| crystal | symmetry | theory | result |
|---|---|---|---|
| Mg2Co3Si | #194 | DFT (r2SCAN) | bulk modulus B_0 128 GPa |
| Li2MgN2H2 | Pbcn | DFT (r2SCAN) | effective electron mass in the c direction 0.37 m_e; electron mass parallel to the a-axis 0.41 m_e; electron effective mass along [010] 0.47 m_e |